First-principles data

* layered hexagonal AlN alloyed with Be and Sn (4.17% and 4.17% of the cation sublattice, respectively), flat layers imposed, zero stress, one Al44Be2Sn2N48 special quasirandom structure (SQS): r2SCAN+rVV10 (remark: not checked against measurements) a 3.288 angstrom, c-axis lattice constant 4.196 angstrom